formula	system	theory	remark	thermodynamically stable charge state at EF = E_VBM of orthorhombic Hf₀.₅Zr₀.₅O₂ [e]	most stable charge state for EF at the conduction band minimum of orthorhombic Hf₀.₅Zr₀.₅O₂ [e]
interstitial H near the interface of orthorhombic Hf0.5Zr0.5O2(100) on amorphous SiO2	4.0 Å into the orthorhombic Hf0.5Zr0.5O2 from interface 2, bonded to 1 O at charge +1, bonded to 2 Hf + 1 Zr at charge -1	HISS	one site in one model; shallow levels aren't counted	1	-1